Computed values

Calculations on the C-H pair (C_Si–Hᵢ) in β-Si₃N₄ (space group #176) (total magnetic moment 1 μB for q = 0 and 0 μB for q = -1, metastable configuration at q = 0) with HSE06 hybrid DFT (remark: it has rearranged away from the named sites; one charge is never the lowest (negative U); such values missed their lab check) yield an emission width at 0 K (electron capture at charge 0) of 0.68 eV and an emission width at 0 K (hole capture at charge -1) of 0.63 eV. With ωB97M-V//ωB97X-D3(BJ), we obtain for gas-phase decomposition of the SnH(SiH₃)⁻ anion to SiH₃⁻ and neutral SnH (remark: not checked against measurements) a dissociation energy at 0 K of 2.30 eV. With PBE0-D3(BJ)//ωB97X-D3(BJ), we obtain for the electron-induced loss of a singly charged oxygen cation from gas-phase IrO(OH)₂ leaving neutral Ir(OH)₂ and 2 free electrons (remark: not checked against measurements; includes a large, rough spin-orbit shift; a ground state's spin is unsure) a thermochemical threshold energy at 0 K of 18.64 eV. Calculations on the transition state of the gas-phase insertion SiH3CH3 + SiH2 → CH3SiH2SiH3 (singlet path) with ωB97X-D3(BJ) yield a Si-H distance (breaking bond) of 1.63 Å, a Si-H Mayer bond order (breaking bond) of 0.50, a Si-Si distance (forming bond) of 2.50 Å, a Si-Si Mayer bond order (forming bond) of 0.59, a Si-H distance (forming bond) of 1.71 Å and a Si-H Mayer bond order (forming bond) of 0.45. With GGA-PBEsol, we obtain for vacancy-compensated Sr-doped HfO₂ (monoclinic, P21/c) with 6.25% Sr on cation sites and 3.12% vacancies on O sites (epitaxially strained to the (111) plane of the polar phase at +2% biaxial strain, in its own lowest-energy orientation, single Hf₃₀Sr₂O₆₂ SQS) (remark: not checked against measurements) a mean static permittivity (at fixed strain) of 21.1, a static permittivity normal to the film (at fixed strain, with its long axis at about 55° to the film's normal, its twofold axis at about 55° to the film's normal and the normal within its obtuse angle) of 25.6, a mean optical permittivity of 4.96, a lowest principal static permittivity (at fixed strain) of 16.3, a middle principal static permittivity (at fixed strain) of 20.6 and a highest principal static permittivity (at fixed strain) of 26.3. Calculations on nitrogen atom replacing selenium in a free-standing 1T-HfSe₂ monolayer with HSE06 hybrid DFT (remark: such sites, shapes and spins missed their lab check) yield a net spin moment (charge -1) of 0.0 μB, a distance from the N atom to its nearest neighbour, Hf (charge -1) of 2.04 Å and a Bader charge of the N atom (charge -1) of -1.67 e. Calculations on acetic acid (HAc) on a bare (100)-oriented MgO substrate (coverage 0.71 per nm², reacted: split into C2H3O2 (on Mg) and H (on O), 1 O-H bond opened) with r²SCAN+rVV10 (remark: other products may be lower) yield a reactive adsorption energy from the gas (negative if exothermic) of -1.63 eV. Calculations on gaseous MoCp(CO)⁺ (cation of: carbonyl(cyclopentadienyl)molybdenum) with ωB97M-V//ωB97X-D3(BJ) yield a ground-state spin multiplicity of 3. With r²SCAN+rVV10, we obtain for a free-standing (100) film of 3 cation layers cut from body-centred tetragonal (P42/mnm) AlN (indices defined for lattice constants 5.3, 5.3, 3.1 Å, nothing adsorbed) (remark: not checked against measurements; the k-mesh can miss a band edge) an ionisation energy (mean of both faces) of 5.77 eV, an electron affinity (mean of both faces) of 2.13 eV and a calculated band gap (counting any surface states) of 3.63 eV. Calculations on the reaction O-H* + SiMe3(NMe2) → O-SiMe3* + HNMe2 (SiMe3(NMe2) = (dimethylamino)trimethylsilane) on OH-terminated 4H-SiC(0001) (one OH per surface Si atom) (in-plane cell area 0.98 nm², pressure of the gas 10 Pa) with transition-state theory on HSE06-D3(BJ)//r²SCAN+rVV10 (remark: r2SCAN+rVV10 missed its lab check on sticking probabilities; a higher saddle may lie on the way; on the hexagonally stacked one of this polytype's two terraces) yield a log10 of the net rate per site in s⁻¹, ignoring competing reactions (150 °C) of -19.3, a log10 of the net rate per site in s⁻¹, ignoring competing reactions (250 °C) of -16.6, a log10 of the net rate per site in s⁻¹, ignoring competing reactions (350 °C) of -14.8 and a log10 of the net rate per site in s⁻¹, ignoring competing reactions (450 °C) of -13.4. With GGA-PBEsol, we obtain for GaAuMg (space group #189) (after r2SCAN structural relaxation) a mean Fermi velocity of 9.70 ×10⁵ m/s. Calculations on the reaction SiCl3CH3* → CH3* + SiCl3* on Si-terminated hexagonal MoSi2(10-11) with RPBE//rev-vdW-DF2 (remark: the reactant is unbound in this method, so this means little) yield an activation barrier from the adsorbed reactant of 2.30 eV. With r2SCAN meta-GGA, we obtain for the Σ53 (720)[001] symmetric tilt grain boundary in fcc Al (remark: not checked against measurements; the work of separation may be too high) a work of separation of 1.64 J/m². Calculations on the transition state in the aqueous oxidation of the Ge-H bond of GeH2(SiH3)-H (a cluster model of SiGe) by H2O2 (3 further explicit waters, etchant at 1 mol/L, one-step oxidation; at this point: Ge-O forms, H-O forms, Ge-H breaks, O-O breaks and 4 H transfers) with ωB97M-V/SMD//B3LYP-D4 (remark: probably too high, as this functional overestimates saddles with a long O-O bond) yield a Ge-H Wiberg bond order (bond to the leaving group) of 0.58, an intrinsic atomic orbital charge on the central Ge of 0.30 e, an intrinsic atomic orbital charge on the leaving H of 0.06 e and a Ge-O Wiberg bond order (forming bond) of 0.14. Calculations on the reaction 2 Bi (top layer) → Bi2(g) + a dimer vacancy (desorption of a group V dimer) at the two atoms of one dimer (bare Bi and bare Bi) on clean Si(001)-2×1, strained by +3.0% in its plane, with its top layer of Bi (2.51 nm² cell) with ωB97M-V//r²SCAN+rVV10 (remark: not checked against measurements; for the first to leave a perfect terrace; no saddle was found) yield an activation barrier of 5.72 eV. Calculations on the dissociative attachment of a free electron to ReO₃Br (gas phase, products ReO₂Br⁻ and O) with ωB97M-V//ωB97X-D3(BJ) (remark: not checked against measurements; unsure, as CCSD(T) disagrees) yield a thermochemical threshold energy at 0 K of 3.11 eV. With r²SCAN+rVV10, we obtain for a bilayer of MoSSe (S-Mo-Se from the bottom) on MoSSe (Se-Mo-S from the bottom) sliding from AbA BcB to AbA CaC stacking (stacking written from the bottom layer up, anion sites capitalized) (remark: this method missed its lab check) a width of a shear domain wall (Frenkel-Kontorova model) of 3.96 nm. With transition-state theory on r²SCAN+rVV10, we obtain for 1,3-dimethylimidazol-2-ylidene adsorbed on bare Cu(111) (0.88 nm² cell) a Arrhenius activation energy of molecular desorption (250 °C) of 1.67 eV, a log10 of the prefactor of molecular desorption in s⁻¹ (250 °C) of 17.2, a log10 of the rate constant of molecular desorption in s⁻¹ (150 °C) of -2.7, a log10 of the rate constant of molecular desorption in s⁻¹ (250 °C) of 1.2, a log10 of the rate constant of molecular desorption in s⁻¹ (350 °C) of 3.7 and a log10 of the rate constant of molecular desorption in s⁻¹ (450 °C) of 5.5. Calculations on cyclo[CH2CH2CH2CH2CH2CH2] adsorbed on Ru(0001) with optB88-vdW//rev-vdW-DF2 (remark: the same calculation in rev-vdW-DF2 missed its lab check) yield an adsorption energy (negative if bound) of -0.79 eV and a formation energy (against CH4(g) and H2(g)) of 3.03 eV. With r2SCAN meta-GGA, we obtain for interstitial Ca diffusion in HfO₂ (space group #29) (path: the lowest for long-range travel along one line, charge +2) (remark: depends on the cell's size; not checked against measurements) a migration barrier of 2.37 eV. With LDA on r²SCAN+rVV10 geometries, we obtain for an MFM capacitor at 0 V (ferroelectric: Pca21 ZrO₂ (001), both electrodes: Ni-terminated NiSi₂ (001)) (ferroelectric: 8 cation layers, single domain, electrodes: fluorite-type NiSi₂ strained to the ferroelectric, interfaces: abrupt, polarization reference: cubic fluorite) (remark: the same calculation in HSE06 missed its lab check; the electrode is strained by up to 5.8%) an electron barrier (interface that the polarization points away from) of 2.03 eV, an electron barrier (interface that the polarization points toward) of 2.18 eV, a hole barrier (interface that the polarization points away from) of 1.75 eV and a hole barrier (interface that the polarization points toward) of 1.60 eV. With r²SCAN+rVV10, we obtain for polar orthorhombic (Pca21) ZrO2 with Ce on 12.5% of the cation sites ((001) film at -2% biaxial strain, one quasi-random Zr28Ce4O64 cell) (remark: not checked against measurements) a mean static permittivity (at fixed strain) of 26.4, a static permittivity normal to the film (at fixed strain) of 30.9, a mean optical permittivity of 5.31, a static permittivity along the long axis a (at fixed strain) of 22.0, a static permittivity along b (at fixed strain) of 26.3 and a static permittivity along the polar axis c (at fixed strain) of 30.9. Calculations on the Cu monomer on a monolayer of Mo strained pseudomorphically to W(110) with transition-state theory on PBEsol with r²SCAN+rVV10's prefactor (remark: not checked against measurements; the added element's arrangement is assumed) yield a rate per path of hopping in the easiest direction (25 °C) of 3.4e+07 s⁻¹, a rate per path of hopping in the easiest direction (100 °C) of 2.6e+08 s⁻¹, a rate per path of hopping in the easiest direction (250 °C) of 2.7e+09 s⁻¹ and a rate per path of hopping in the easiest direction (400 °C) of 9.9e+09 s⁻¹. With PBE0-D3(BJ)/SMD//B3LYP-D4 with no outer waters, we obtain for the aqueous conversion of [Ce(C10H12N2O8)(H2O)2]⁻ (distorted dodecahedral, doublet, ligand bound by 2 amine N and 4 carboxyl O) to [Ce(C10H12N2O8)(H2O)]⁻ (pentagonal bipyramidal, doublet, ligand bound by 2 amine N and 4 carboxyl O) (balanced by liquid water; ligand, in any protonation state: ethylenediaminetetraacetate) (remark: not checked against measurements) a standard Gibbs energy change at 25 °C of -2.2 kJ/mol.